First-principles data

At the HSEsol level, Sc$_{2}$BiSbS$_{4}$ (C2, No. 5) (remark: doubtful: the cell and its end members may not have kept one structure) shows an energy of mixing ΔE$_{mix}$ (reference states: ScBiS$_{2}$ and ScSbS$_{2}$, both in space group C2/c) of -0.612 meV/atom.